crystal, space group, functional, density of states within about 0.4 eV of the Fermi level [states/eV per atom], largest spin moment on one atom [μB]
RbFe2Te3, Cmcm, r²SCAN, 0.544, 2.859